Computed values

## a shorted capacitor of polar (Pca21) ZrO2 (001) between Re(0001) electrodes, 8 cation planes thick, hcp Re strained to fit the film, abrupt single-domain model, polarization counted from cubic fluorite
RPBE on r2SCAN+rVV10 geometries results
remark: the same calculation in r2SCAN+rVV10 missed its lab check; the electrode is strained by up to 6.0%; includes any change in the interface's bonding
change in electron barrier height on polarisation reversal (pointing away from the electrode minus towards it): -0.55 eV